Computed values

HSE06 on r2SCAN geometries predicts that a Ga atom (neighbours O at 1.87, 1.89, 2.05 and 2.12 Å; H at 1.56 Å; nearest metal Zn at 2.89 Å; 1.56 Å from the defect) at an O vacancy holding one H (charge -1; as H on metal; the missing O was bonded to 1 In and 3 Ga; nearest metals Ga at 2.0 Å, Ga at 2.2 Å, Ga at 2.5 Å, In at 2.5 Å and In at 2.9 Å) in amorphous InGaZnO4 (remark: such values missed their lab check; a learned potential made the glass; metals trap two of the electrons, and in HSE06 such forms are almost never as stable as charge +1) has a C_Q (e²qQ/h) of ⁷¹Ga of -28.1 MHz and an EFG tensor asymmetry of 0.62.
r2SCAN+rVV10 gives an O atom (in OH; bonded to H, and to C of the surface) of reacted atomic O (turned into OH (with H from the slab, on C)) on C-face 4H-SiC(000-1) with 1 ML of H in on-top sites (at a coverage of 1.02/nm²) (remark: other products may be lower) an O-H bond distance of 0.96 Å, an O(adsorbate)-C(surface) bond distance of 1.48 Å and a height relative to the topmost heavy atom of the surface before adsorption of 1.5 Å.
optB88-vdW//r2SCAN+rVV10 predicts that the reaction MoOF4 → MoOF3* + F* at a full inhibitor layer of acetylacetone (enol) (bound by Hacac + OH* → C5H7O2* + H2O; 3.6 per nm²), less one molecule per cell, on amorphous Al2O3 with 7.2 OH per nm² (1.11 nm² cell) (remark: not checked against measurements; in the adsorbed product the ligand only bridges to the surface; one patch of a glass that a learned potential made; the slab has a lower form) has a reaction energy before product desorption, relative to the separated reactants of -1.56 eV.
HSE06 on r2SCAN geometries gives an In atom (bonded to 5 O; 2.84 Å from the defect) at an O vacancy (charge +2; the missing O was bonded to 2 In, 1 Ga and 1 Zn; nearest metals Zn at 2.5 Å, In at 2.8 Å, Ga at 2.8 Å, In at 3.3 Å and In at 3.5 Å) in amorphous oxide with a metal composition of In:Ga:Zn = 3:2:1 (remark: such values missed their lab check, which had only other elements; a learned potential made the glass; includes a lasting rearrangement of the glass) a ¹¹⁵In NQCC (C_Q) of -424 MHz.